Computed values

a shorted capacitor of wurtzite Ga0.67Sc0.33N (0001) between Zr(0001) electrodes, 8 cation planes thick, ordered alloy with zigzag chains of the rarer cation, hcp Zr strained to fit the film, single domain, planes counted from the interface that the polarization points away from; r²SCAN+rVV10 (remark: not checked against measurements; an interface reacted); N(E$_F$) in cation plane 7 0.096 per eV per cation; N(E$_F$) in cation plane 8 0.33 per eV per cation
OH-terminated amorphous HfO$_2$ (6.7 OH nm⁻²), surface O atom (bonded to H and Hf, and to Al of the adsorbate; donating an H bond to O; 0.2 Å below the adsorbate-free surface's top heavy atom) beside the adsorbed product of the step O-AlMe2* + H2O → O-AlMe(OH)* + CH4 (earlier: AlMe3 monomer binds at O-H and loses Me as CH4), 0.84 nm⁻² coverage; r²SCAN ΔSCF on r²SCAN+rVV10 geometries (remark: its lab check passed, but had no case like this; one small patch, and a learned potential made the glass; the product may have lower forms); O 1s binding energy (referenced to the vacuum level of the adsorbate-free surface, calibrated to one measured line) 536.27 eV; ΔE$_B$(O 1s) relative to the substrate line 1.92 eV; ΔBE_initial(O 1s) vs. substrate peak 0.61 eV; ΔBE_final(O 1s) vs. substrate peak 1.31 eV
diffusive transport of zirconium along the Σ5[001](310) symmetric tilt GB in molybdenum (bcc); GGA-PBEsol (remark: the same calculation in r2SCAN missed its lab check); activation energy for diffusion along [1$\bar{3}$0] (including any defect formation energy) 3.72 eV
bare (0001) β-Si$_3$N$_4$, C atom (in CHF; bonded to H and F, and to N of the surface) of reacted CHF3 (split into CHF (on N) and 2 × F (on Si)), 0.67 nm⁻² coverage; HSE06 ΔSCF on r²SCAN+rVV10 geometries (remark: its lab check passed, but had no case like this; the surface is metastable, as it has a lower form; other products may be lower; less sure, as electrons probably drifted into a level that the hole pulls down); C 1s binding energy (referenced to the vacuum level of the adsorbate-free surface, calibrated to one measured line) 294.63 eV